With r2SCAN + spin-orbit coupling, we obtain for holes in Cu2ZrTe3 in C2/m (remark: The undoped crystal's own electrons and holes change the coefficient by 10 μV/K or more up to 10¹⁹ per cm³ at 300 K, up to 10²⁰ at 600 K and up to 10²⁰ at 900 K, and the second set's often at heavier doping and lower temperature too. Those values, of which some even have their sign reversed, hang on the overlap, and on giving electrons and holes the same relaxation time. r2SCAN can close a real gap. HSE06 gives these bands a gap of 0.19 eV) a thermopower S with 1e+18 carriers/cm³ at 300 K of -4 μV K⁻¹, a thermopower S with 1e+19 carriers/cm³ at 300 K of 9 μV K⁻¹, a thermopower S with 1e+20 carriers/cm³ at 300 K of 54 μV K⁻¹ and a thermopower S with 1e+21 carriers/cm³ at 300 K of 28 μV K⁻¹. With r²SCAN, we obtain for orthorhombic BaCuF₄ in Cmc2₁ (temperature: 300 K) a lattice thermal conductivity κL of 1.3 W m⁻¹ K⁻¹, a κ_lat without phonon-isotope scattering of 1.3 W m⁻¹ K⁻¹, a κL at 100 nm grain size of 1.1 W m⁻¹ K⁻¹, a thermal diffusivity due to phonons of 0.49 mm²/s, a constant-volume heat capacity of 2.57 MJ/(m³ K) and a heat-capacity-weighted relative anharmonic linewidth (% of phonon frequency) of 7.4. With HSE06 + spin-orbit coupling, we obtain for hole carriers in tetragonal Mg₂HgCdS₄ in I4̄2m a thermopower S with 1e+18 carriers/cm³ at 600 K of 702 μV K⁻¹, a thermopower S with 1e+19 carriers/cm³ at 600 K of 504 μV K⁻¹, a thermopower S with 1e+20 carriers/cm³ at 600 K of 311 μV K⁻¹ and a thermopower S with 1e+21 carriers/cm³ at 600 K of 147 μV K⁻¹. Calculations on tetragonal RbSb₄F₁₃ in I4/m with r2SCAN+rVV10 (remark: has imaginary modes; without LO-TO splitting) yield a highest optical phonon frequency at Γ of 609 1/cm.